Simulation summary

formula  symmetry  method  result
Na3AlSe3  P21/c, monoclinic  r²SCAN+rVV10  formation energy -1.27 eV per atom
RhAu3Sn6  P21/c, monoclinic  DFT-r2SCAN  mean Bader basin volume (Rh) 19.6 Å³; mean Bader basin volume (Au) 24.6 Å³; mean Bader basin volume (Sn) 22.5 Å³
Sc5Ga2Al  I4/mcm  DFT-r2SCAN  quadrupole coupling size (Al) 1.80 MHz; highest NQR line (Al) 0.539 MHz
WFe3  P4/mmm, tetragonal  DFT-r2SCAN  interband ε2 (0.5 eV) 58; interband ε2 (0.75 eV) 61; interband ε2 (1 eV) 40; interband ε2 (1.25 eV) 35; interband ε2 (1.5 eV) 31; interband ε2 (2 eV) 25
Ba(VO)2(PO4)2  P21/c  r²SCAN+U  hole mass (along a) 21 m_e
CaLaPd2Zn2  P-3m1, trigonal  DFT-r2SCAN  field gradient Vzz (Ca) -0.77 ×10²¹ V/m²; field gradient's asymmetry (Ca) 0.00; quadrupole coupling size (Ca) 0.757 MHz; highest NQR line (Ca) 0.162 MHz; field gradient Vzz (La) -4.34 ×10²¹ V/m²; field gradient's asymmetry (La) 0.00
MnNi2Cu  P4/mmm, tetragonal  DFT-r2SCAN  unscreened plasma energy of free electrons 5.63 eV; least unscreened plasma energy over polarisations 5.43 eV; lowest plasmon 13.25 eV; plasmonic quality −ε1/ε2 at 633 nm 0.17; sunlight absorbed by an opaque piece 40 %; daylight through a 10 nm film 27 %
Sr5Cu4  P63/mcm  DFT-r2SCAN  colour CIELAB (L*) 80; colour CIELAB (a*) 7; colour CIELAB (b*) 15; colour CIELAB (C*) 17